Simulation summary

Task: estimate the DD-RSH-CAM result for MgC2 (magnesium acetylide) in P42/mnm.
Answer: theoretical E_g 4.83 eV

Q: What does DFT-r2SCAN give for Al4Si33C36 in P3m1?
A: The ρ_calc is 3.20 g/cc, the formation energy with respect to competing phases is 72 meV per atom and the cohesive energy is 6.28 eV per atom.

Task: estimate the r2SCAN+U result for W2O3(PO4)2 in P21/c.
Answer: bulk modulus B_0 83 GPa

Q: What does DFT-r2SCAN give for Zr3TaN4 in Pm-3m?
A: The ρ_calc is 9.09 g/cc, the formation energy with respect to competing phases is 121 meV per atom, the cohesive energy is 7.21 eV per atom and the electronic DOS g(E_F) is 0.36 per eV per atom.

Task: estimate the r2SCAN+rVV10 result for K2ZnZrSe4 in Cm.
Answer: net magnetic moment μ 0.00 μB/atom

Q: What does DFT-r2SCAN give for the (2-1-11) surface of Ti6ON2 in P-31m?
A: The E_surf is 1.88 J/m2.

Q: What does DFT-r2SCAN give for SrIrO3 in Cmmm?
A: The elastic shear modulus is 58.1 GPa and the Young's modulus is 156 GPa.

Q: What does DFT-r2SCAN give for the (10-3) surface of TmZrGa4 in C2/m?
A: The r2SCAN E_ads(N2, molecular) is -0.83 eV.